First-principles data

crystal	space group	method	result
MgLi6	R-3	r2SCAN+rVV10	density 0.75 g/cm^3; decomposition energy (negative if stable) 6 meV per atom; cohesive energy 1.66 eV/atom; total DOS at the Fermi energy 0.48 per eV per atom
Sn2Ba3As4	P2_1/c	r2SCAN+rVV10	density 5.34 g/cm^3; decomposition energy (negative if stable) -30 meV per atom; cohesive energy 3.89 eV/atom